[LAK on r2SCAN geometries] a-InGaZnO₄ at a low density of 5.53 g/cm³, O atom (of a hydroxyl; neighbours In at 2.06 Å (which has 5 O), In at 2.10 Å (6 O); H at 0.988 Å; 0.99 Å from the defect) at interstitial H (charge +1; as a hydroxyl; nearest metals In at 2.6 Å, In at 2.6 Å, Ga at 2.8 Å, Zn at 3.1 Å and In at 3.1 Å) (remark: such values missed their lab check; a learned potential made the glass; includes a lasting rearrangement of the glass; the sign means little, as η is near 1): ¹⁷O NMR quadrupolar coupling parameter C_Q = 5.60 MHz, asymmetry parameter of the nuclear quadrupole interaction = 0.97